Compound, Space group, System, Method, Remark, Heat of formation [eV atom⁻¹], experiment
Al2Ga2Se3STe2, Cm, 1 + 1 superlattice, r2SCAN meta-GGA, -, -0.78, -
Cu4InSb, F-43m, -, vdW-DF-cx, -, 0.07, -
HfZrTi2Te8, P2/m, 1 + 1 superlattice, OFR2, doubtful: it includes the strain energy of another functional's geometry, -0.86, -
Al2SbAs, P-421m, 2 + 2 superlattice, HSE06 hybrid DFT, -, -0.37, -
CrRu5, P4/mmm, -, r2SCAN meta-GGA, -, 0.19, -
BaEuCu2Se2F2, P4mm, 1 + 1 superlattice, r2SCAN meta-GGA, doubtful: it includes the strain energy of another functional's geometry, -2.23, -
Rh3Sn, Pm-3m, -, RPA@r2SCAN, -, -0.27, -
InAlPSb, P-4m2, -, r2SCAN meta-GGA, -, -0.32, -
FeSi2, P4/mmm, -, GGA-PBEsol, -, -0.51, formation enthalpy -77.8 kJ/mol (tetragonal)
Hf3Te2Se, R32, -, r2SCAN meta-GGA, -, -0.91, -
VAgAu, Cm, 1 + 1 superlattice, MS-B86bl, doubtful: it includes the strain energy of another functional's geometry, 0.13, -
PdAl2, Fm-3m, -, r2SCAN meta-GGA, -, -0.64, -